Computed values

Within r2SCAN+rVV10, an unsupported 6-cation-layer (001) slab cleaved from ferroelectric o-ZrO2 (Pca21) (polar along c, each face carrying 2 H2O per 27 Å² cell, with 1 H⁺ fewer on the positive face and 1 more on the negative face) (remark: not checked against measurements) is found to have a ⟨d(M–OH)⟩ for μ_2-OH on the P− face of 2.20 Å, a mean atoms-in-molecules (AIM) charge of OH shared by 2 cations on the negatively poled face of -0.69 e, a ⟨d(M–H2O)⟩ for H2O bound to 1 cation on the P− face of 2.28 Å and a mean Bader charge on H2O bonded to 1 cation at the negative polar face of -0.02 e.
Within r2SCAN+rVV10, an unsupported 5-cation-layer (111) slab cleaved from ferroelectric o-HfO2 (Pca21) (polar along c, added NH2⁻/H⁺ ion pairs at 1 per 45 Å² cell, anion on the positive face and cation on the negative) (remark: not checked against measurements) is found to have a ⟨d(M–OH)⟩ for μ_2-OH on the P− face of 2.19 Å and a mean atoms-in-molecules (AIM) charge of OH shared by 2 cations on the negatively poled face of -0.70 e.
a free-standing Hf0.5Zr0.5O2 slab (parent phase: monoclinic P21/c, orientation: (001), cation layers: 6) (alternating Hf and Zr planes, 1 HF adsorbed per 27 Å² cell on each surface) was studied in r2SCAN+rVV10 (remark: not checked against measurements; sensitive to the arrangement of H), where its average bond length d of OH with 2 cation neighbors on the lower-vacuum-level side equals 2.17 Å and its average Bader charge of OH bonded to 2 cations on the surface with the lower vacuum level equals -0.69 e.